First-principles data

Q: What does r2SCAN+rVV10//rev-vdW-DF2 give for SiH2(CH3)2(a) → SiH(CH3)2(a) + H(a) on the Cu(111) facet (remark: not checked against measurements)?
A: The Δ_rE for separately adsorbed species is -0.42 eV.

Q: What does r2SCAN-D4//ωB97X-D3(BJ) give for the dissociative attachment process e + ZrS2 → S⁻ + ZrS in the gas phase (remark: not checked against measurements; a ground state's spin is unsure)?
A: The thermodynamic threshold (T = 0 K) is 3.07 eV.